## monoclinic CGe₆Si₂Sn (space group Cm)
PBEsol results
enthalpy of formation: 0.24 eV atom⁻¹

## Y2ScZn (space group P4mm), (110) surface, 12.1 Å film
HISS results
remark: doubtful: it includes the strain energy of another functional's geometry
specific surface energy: 1.08 J m-2